DFT results

r2SCAN+rVV10 predicts that t-phase HfO2 (P42/nmc) with 18.8% Tb (cation-site basis) and 4.69% compensating O vacancies (O-site basis) (stress-free, one quasi-random Hf26Tb6O61 cell) (remark: the tetragonal cell is distorted, and is tetragonal only on average; nearer to cubic than to tetragonal) has an ECN of Tb of 7.4, a mean bond distance of Tb to its bonded neighbours of 2.347 Å, an ECN of Hf of 6.7, a mean bond distance of Hf to its bonded neighbours of 2.135 Å, an ECN of O of 3.5 and a mean bond distance of O to its bonded neighbours of 2.159 Å.

r2SCAN gives InSb (F-43m) at a substitutional Hg doping level of 4.5×10²⁰ cm⁻³ (In-site dopant fraction x = 3.12%) (periodic array of neutral dopants, at the undoped r2SCAN+rVV10 lattice) (remark: not checked against measurements) an average linear lattice strain if the cell were allowed to relax of -0.054 %, a dopant lattice expansion coefficient β = (Δa/a)/N of -1.19 Å³ and a theoretical band gap change due to dopant-induced lattice strain alone of 0.010 eV.

LAK on r2SCAN geometries gives an In atom (bonded to 5 O; 3.97 Å from the defect) at an O vacancy holding two H (charge 0; as two H on metals; the missing O was bonded to 3 In; nearest metals In at 1.8 Å, In at 2.3 Å, In at 2.4 Å, In at 3.1 Å and In at 3.3 Å) in amorphous In-Zn oxide (In:Zn = 5:1) (remark: such values missed their lab check, which had only other elements; a learned potential made the glass) a C_Q(¹¹⁵In) of -160 MHz.

r2SCAN+rVV10//rev-vdW-DF2 gives SiH3SiH2SiH2 adsorbed on Si-terminated Mo3Si(110) precovered with 7.4 Br per nm² (1.35 nm² cell) (remark: the same calculation in rev-vdW-DF2 missed its lab check on clean surfaces) a formation energy relative to SiH4(g) and H2(g) of 0.22 eV.